First-principles data

formula, symmetry, functional, result
Y3SiN, "Cmcm, orthorhombic", r²SCAN, ωp 2.78 eV; root-mean-square Fermi velocity 3.40 ×10⁵ m/s; product of resistivity and mean free path 25.3 ×10⁻¹⁶ Ω m²; minimum plasma frequency 0.94 eV; largest principal plasma frequency 4.34 eV; resistivity–mean free path product along the best axis 11.6 ×10⁻¹⁶ Ω m²
RuRb2Cl2F4, "C2/m, monoclinic", r²SCAN+rVV10, mean atomic volume 20.3 Å3/atom